Calculations on a Cl atom (no bond to the surface; accepting 2 H bonds from O) of reacted Si(nPr)Cl3 (split into C3H7Cl2Si (on O) and Cl (with no bond to the surface)) on non-crystalline Al2O3 carrying 7.2 OH per nm² of surface (coverage 0.90 per nm²) with PBEsol ΔSCF on r²SCAN+rVV10 geometries (remark: not checked against measurements; one small patch, and a learned potential made the glass; the surface is metastable, as it has a lower form; other products may be lower) yield a core-level Cl 2p3/2 binding-energy shift (relative to Cl bonded to Si in gaseous Si(nPr)Cl3) of -3.16 eV.
Calculations on a Hf atom (in C6H18HfN3; bonded to 3 N, and to 2 O of the surface) of the adsorbed product of the step O-H* + Hf(NMe2)4 → O-Hf(NMe2)3* + HNMe2 on amorphous InGaZnO4 with 6.9 OH per nm² (coverage 0.86 per nm²) with PBEsol ΔSCF on r²SCAN+rVV10 geometries (remark: not checked against measurements; one small patch, and a learned potential made the glass; the surface is metastable, as it has a lower form; the product may have lower forms; less sure for a transition metal in a compound) yield a XPS chemical shift of Hf 4f7/2 with respect to Hf bonded to 4 N in TDMAHf vapor of 0.01 eV.